Computed values

* Pt5W(10-10) (R32), d_slab = 6.9 Å: r2SCAN electron work function 5.18 eV
* Bi2SY3(11-20) (P-3m1), d_slab = 8.4 Å: SevenNet-0 (machine-learned potential) E_surf 0.73 J/m^2
* rocksalt indium(III) arsenide, Li at the In position, 1 out of 16: HSE06 density of electronic states g(E) within roughly 0.4 eV on either side of the Fermi level 0.430 states/eV per atom
* Ba2Pd4Zn3Ga (P-4m2): r²SCAN+SOC density of electronic states g(E) within roughly 0.4 eV on either side of the Fermi level 0.423 states/eV per atom
* Ba4GeP (Fddd), Ga substituting for Ge, 1 in 4: HSE06 (remark: doubtful: it includes the strain energy of another functional's geometry) substitution energy E_sub 1.05 eV
* Co9Fe (P-6m2): PET-OMat-S (machine-learned potential) modulus of rigidity (Hill average) 85.72 GPa, Hill Young's modulus EH 211.4 GPa, elastic stiffness c11 269.3 GPa, elastic stiffness c12 101.4 GPa, elastic stiffness c13 46.52 GPa, elastic stiffness c33 264.8 GPa
* KInW2O8 (potassium indium tungstate) (P-3m1), neutral vacancy on the O sublattice (1-fold site), 36 atoms per supercell, pure elements as reference: PBEsol defect formation energy 4.87 eV
* Al3InN6Sc2 (P-3m1): vdW-DF-cx calculated largest Eg near the Fermi energy 1.172 eV, calculated gap between the highest occupied and lowest unoccupied levels 1.172 eV